First-principles data

Formula & Symmetry & Functional & Remark & Mixing energy relative to TaAlCo₄ and TaAlCu₄ in the F-43m structure [meV atom⁻¹] \\
\hline
TaAlCoCu₃ & R3m, no. 160 & RPA@r2SCAN & doubtful: the cell and its end members may not have kept one structure & -32.55 \\